Si₃N₄, N recoil, β-Si₃N₄ structure, on a threefold axis, 3-fold coordinated by Si, 182-atom supercell at 0 K, PKA direction about 3° off a bond axis, pointing toward that neighbour, 3° from the nearest bond direction, 87° from the c axis, impact parameter 0.1 Å with the Si atom 1.7 Å ahead, single trajectory at a PKA energy of 56.3 eV
functional: r2SCAN molecular dynamics
remark: there may be one vacancy fewer
residual N vacancy count: 1
residual Si vacancy count: 2